the monoclinic polymorph of Hf0.5Zr0.5O2 (space group P21/c) (εxx = εyy = -2% referred to the polar phase's (101) plane, this phase's own lowest-energy orientation, one SQS realization, Hf16Zr16O64) was studied in r2SCAN+rVV10 (remark: not checked against measurements; the monoclinic phase is strongly distorted), where its relative energy (polar Pca2_1 film = 0) equals 29.3 meV per formula unit.
The selenium–gold complex (Se_{Si}–Au_{Si}) in Si (total magnetization (μB): 1 for q = 0, 0 for q = -1) was studied in DD-r2SCAN + one-dimensional multiphonon theory with HSE06 coupling (remark: from an extrapolated curve; such values missed their lab check badly, and real capture can be far faster), where its direct multiphonon electron capture cross-section at 300 K, charge state 0 equals 3.2e-15 cm².
Within HSE06, scandium replacing lanthanum in A-type La2O3 (charge +1, spin 1/2, about Cs symmetry, nucleus: O with 5 La at 2.74 to 2.80 Å and 6 O at 3.00 to 3.13 Å, with the most spin) is found to have an isotropic part of the ¹⁷O hyperfine tensor of -38.6 MHz, a uniaxial hyperfine constant b of the oxygen-17 nucleus (A∥ = a + 2b) of -123 MHz, a ¹⁷O quadrupole coupling constant of -15.8 MHz, a ηQ of 0.00, a Voronoi spin population of the atom of 0.866 electrons and an integrated s spin density inside the atomic PAW sphere of 0.011 electrons.
Within r2SCAN, a Zn atom (bonded to 4 O; 3.93 Å from the defect) at an O vacancy holding one H (charge +1; as H on metal; the missing O was bonded to 1 Ga and 2 Zn; nearest metals Zn at 1.7 Å, Zn at 1.9 Å, Ga at 2.4 Å, Zn at 2.8 Å and Zn at 2.8 Å) in amorphous Ga-Zn mixed oxide with a molar Ga-to-Zn ratio of 1:5 (remark: not checked against measurements; a learned potential made the glass; without the cell's charged background, about 0.2 eV higher per unit of positive charge; with the core hole its sign may differ) is found to have an initial-state Zn 1s binding energy relative to the average for zinc in the defect-free film of 0.05 eV and an initial-state chemical shift of the Zn 1s XPS binding energy from the same atom's defect-free value of 0.01 eV.
Within HSE06, the zirconium–carbon complex (Zr_{Al}–C_{N}) in AlN (charge +1, spin 1/2, about C3v symmetry, nucleus: Al with 4 N at 1.88 to 1.96 Å, 7.04 Å from the atom with the most spin) is found to have a quadrupole coupling constant CQ(²⁷Al) of 5.46 MHz, a ηQ of 0.00, a Voronoi spin population of the atom of 0.001 electrons and a p contribution to the site's PAW-sphere spin magnetisation of 0.001 electrons.
Within optB88-vdW//rev-vdW-DF2, the transfer of one chlorine atom from Al(CH3)2Cl* to the surface, leaving Al(CH3)2*, on F-modified RhAl(110) (Al/Rh-terminated, 11.9 preadsorbed F/nm²) (supercell area of 1.01 nm²) (remark: the same calculation in rev-vdW-DF2 missed its lab check on clean surfaces' barriers; the layer has a lower arrangement that the search missed; the surface itself rearranges; may include a further rebuilding of the surface; any barrier to entering the layer is left out) is found to have a transition-state level on the energy profile, with the gas-phase reactant as zero of -1.67 eV.
Within optB88-vdW//rev-vdW-DF2, the reaction cyclo[CH2CH2CH2CH2CH2CH2]* → cyclo[CH2CH2CH2CH2CH2CH]* + H* on Si-terminated C49-TiSi2(021) (axes a < c < b) (remark: not checked against measurements) is found to have an energy of reaction with all species adsorbed separately of -0.35 eV.
Within r2SCAN+rVV10//rev-vdW-DF2, the cleavage of adsorbed SiH2Cl2 to adsorbed SiH2Cl plus adsorbed Cl on Ni/Si-terminated NiSi(111) precovered to 1.9 dmap per nm² (1.54 nm² cell, dmap: 1-dimethylamino-2-propoxide) (remark: the same calculation in rev-vdW-DF2 missed its lab check on clean surfaces' barriers; the layer has a lower arrangement that the search missed; the barrier may be too high, as the path starts above the reactants' lowest state; only an estimate, as no saddle converged; the clean surface's cell may differ in width; the clean surface's value is doubtful; it binds differently on the clean surface) is found to have a coverage-induced shift of the transition-state energy from its clean-surface value, both relative to the gas phase of 0.24 eV.